Calculated properties

At the rigid-ion Morse (force field) level, Mg2 O6 Si1 Sn1 in #146 (+3% biaxial strain in the (0001) plane) shows a total energy per atom referenced to zero strain of 23.02 meV/atom and a mean in-plane stress σ_∥ (positive = tensile) of 11.39 GPa.

According to PET-OMat-S (machine-learned potential), K5AgS3 in P-62m (+1% biaxial strain in the (0001) plane) has a total energy per atom referenced to zero strain of 1.124 meV/atom and a mean in-plane stress σ_∥ (positive = tensile) of 0.506 GPa.

According to DFT-PBE, Ga1 In1 Se1 Te1 in #69 (+2.25% biaxial strain in the (001) plane) has a total energy per atom referenced to zero strain of 4.145 meV/atom and a mean in-plane stress σ_∥ (positive = tensile) of 1.057 GPa.

At the Tersoff (force field) level, ordered Ge₀.₇₅Si₀.₂₅ in #186 (+1.5% shear strain between [0001] and [1-100]) shows a total energy per atom referenced to zero strain of 0.807 meV/atom and a tangential stress of 0.786 GPa.